{"compound": "Re2B", "space_group": "P-3m1", "method": "r2SCANh", "mean atomic volume [Å^3/atom]": 11.9}
{"compound": "CoThSi2", "space_group": "Cmcm", "method": "r2SCAN meta-GGA", "mean atomic volume [Å^3/atom]": 17.2}